[r²SCAN] calcite-type AlBO₃ [R3̄c], Hᵢ: binding energy for single-H insertion = -3.47 eV, ΔV on adding one H atom = 3.0 Å^3, H-induced change in net cell magnetic moment (one atom added) = 1 Bohr magnetons
[r²SCAN] platinum tin germanide Pt₂SnGe₂ [P6₃/mmc]: magnetic moment per atom = 0.00 μB per atom
[HSE] K₄PdP₂O₈ [C2/m]: calculated smallest direct gap = 4.19 eV, calculated band gap with SOC = 4.15 eV, mass density = 2.93 g/cc, signed distance to the hull of all other phases (positive above) = -12 meV/atom
[r²SCAN] Li2Mg3Ni [P-3m1]: calculated band gap = 0.00 eV
[HSE] RhVO4 [P-421m]: calculated band gap = 1.35 eV
[r²SCAN] MgThAsN [R3̄m]: formation energy per atom = -1.49 eV atom⁻¹
[r²SCAN] chalcopyrite BeSiN2 [I-42d]: splitting between the lowest and next conduction bands at the conduction band minimum = 2.72 eV, minimum energy spacing between the highest and second-highest valence bands near the band edge = 0.00 eV, hole effective mass in the lightest direction = 1.10 m_0, highest hole effective mass in any crystal direction = 1.11 m_0, splitting between the spin-up and spin-down valence band maxima = 0.00 eV, vertical energy spacing from the valence band edge to the next band below = 0.02 eV
[r²SCAN] Cs15NaPd8I16Cl32 [Cm], (010) surface (remark: perhaps lowered by a distortion): surface energy σ = 0.37 J/m2
[r2SCAN+rVV10] RbMgAs [P4/nmm]: cell volume per atom = 28.1 Å³ per atom
[the study of a defect (r2SCAN+rVV10, against HSE06's band edges, with one trapped carrier's self-interaction removed)] magnesium cadmium beryllium telluride Mg₂CdBe₂Te₅ [C2], P_Te: energy of formation of the defect with the Fermi energy at the gap centre, in the growth limit that favours it = 0.47 eV
[r²SCAN] Nb₁₉GdLaLi₃O₃₂ [P1] (remark: the magnetic order is undecided): highest magnetic moment on any atom = 6.77 Bohr magnetons, μ_0M_s = 0.11 T, energy gain of the FM state over the most stable alternative spin configuration = 0.0 meV per magnetic atom
[r2SCAN+D4] Li14Ir5B10C10 [R-3m]: formation energy per atom = -0.34 eV atom⁻¹
[r2SCAN+rVV10] lithium bismuth sulfide LiBi₄S₇ [P3̄m1]: signed distance to the hull of all other phases (positive above) = 90 meV/atom, N(E_F) = 0.50 per eV per atom
[HSE] lanthanum yttrium aluminum oxide LaYAl₂O₆ [Pmn2₁]: calculated smallest direct gap = 6.25 eV, calculated band gap with SOC = 6.22 eV
[r²SCAN] B₂O₃ [P6̄], ISPIN = 1: formation energy per atom = -2.50 eV atom⁻¹ [experiment: B2O3 (hexagonal, P3121): formation enthalpy = -1272 kJ/mol]
[r2SCAN+rVV10] gadolinium iridium telluride Gd₃Ir₂Te [Pmn2₁] (remark: with spin-orbit coupling): signed distance to the hull of all other phases (positive above) = 40 meV/atom